DFT results

Ba2OsH6(111) surface (space group Fm-3m), 9.2 Å thick layer by hybrid DFT (HSE06) → calculated smallest direct gap 2.401 eV